- In$_{3}$Ga$_{5}$N$_{8}$ (P3m1, no. 156), neutral In-on-Ga antisite (In$_{\mathrm{Ga}}$) (site 5 of 5), 48-atom cell: HSE06@PBE calculated widest gap in the density of states around E$_{F}$ 1.256 eV, calculated energy gap between occupied and unoccupied states 1.256 eV
- GaAl$_{2}$As$_{2}$P (P3m1, no. 156), (11-20) slab, 7.9 Å film: PBEsol electron affinity 4.30 eV
- NbSiC2 (P63mc): r2SCAN a-axis length 3.221 Å, unit-cell parameter c 10.97 Å
- cubic LuCu$_{5}$: rev-vdW-DF2 density of states within about 0.4 eV of the Fermi energy 0.476 states/eV per atom
- cobalt monoboride (Pnma, no. 62): PBEsol formation energy -0.49 eV per atom
- NaYAsBr (R3m), (11-20) surface, 8.2 Å film: HSE06@PBE electron affinity 2.28 eV
- CuHFCl (R3m), under -1% of biaxial strain in the (0001) plane (on the ordered crystal's own axes): PBE0 calculated widest gap in the density of states around E$_{F}$ 3.719 eV, calculated energy gap between occupied and unoccupied states 3.719 eV
- rocksalt titanium monocarbide (Fm-3m, no. 225), (001) slab, 4.3 Å film: PBE calculated energy band gap 0.00 eV
- W3MoSi8 (Cmmm), (010) surface, 11.8 Å film: vdW-DF-cx (remark: doubtful: it includes the strain energy of another functional's geometry) surface energy 2.88 J/m^2
- SnSi$_{3}$Ge$_{2}$N$_{8}$ (Pm, no. 6): PET-OMat-S+D3(BJ) (machine-learned potential) polycrystalline P-wave velocity 7.453 km s⁻¹, transverse acoustic velocity v$_{T}$ in polycrystalline form 4.121 km s⁻¹, Debye temperature from elastic wave velocities 598.0 K
- In2GaAlAs4 (R3m), Cd substituting for Ga, 1 in 4: PBEsol substitution energy E$_{sub}$ 0.90 eV
- InBP$_{2}$ (R3m, no. 160), Hg replacing In (Hg$_{\mathrm{In}}$), 1 in 7: PBE+D3(BJ) density of states within about 0.4 eV of the Fermi energy 0.144 states/eV per atom
- Ga$_{3}$AlAs$_{4}$ (P3m1, no. 156), (11-20) slab, 10.0 Å film: r2SCAN average nearest-neighbor distance ⟨d$_{NN}$⟩ 2.431 Å, film thickness t from the outermost nuclear positions 8.398 Å, minimum interatomic distance 2.394 Å
- SrBaNb2O6 (P4/mmm), F substituting for O (site 2 of 2), 16.7% F: PBEsol density of states within about 0.4 eV of the Fermi energy 0.346 states/eV per atom
- epsilon-dititanium nitride: PBE density of states within about 0.2 eV of the Fermi energy 0.492 states/eV per atom
- TiSnS3Se (P3m1), Zr substituting for Ti (next to 3 S and 3 Se), 1 in 6: optB86b-vdW calculated energy gap between occupied and unoccupied states 0.054 eV